We ran PET-OMat-S (machine-learned potential) on Ta6VFe (Fmmm) and found that its V/N is 16.7 Å3/atom.
We ran MACE-MPA-0 (machine-learned potential) on Cd₇BeS₆Se₂ (P3m1, trigonal) and found that its V/N is 25.6 Å3/atom.
When Co₄Ag₃ (R-3m, rhombohedral) (+1.5% strain along [11-20], no Poisson relaxation) is calculated with PBEsol+DMFT, the calculated band gap is 0.00 eV.
When MgCdAgInS₄ (Cm, monoclinic) is calculated with TPSS, the 50th-percentile optical transition energy is 5.469 eV.